Simulation summary

According to HSE06 on r2SCAN geometries, an O atom (bonded to 3 In and 1 Zn at 2.02 to 2.24 Å) in amorphous In-Zn oxide (In:Zn = 2:1) (defect-free, quenched sample 1) (remark: such values missed their lab check; a learned potential made the glass) has an oxygen-17 quadrupolar coupling C_Q of -2.26 MHz.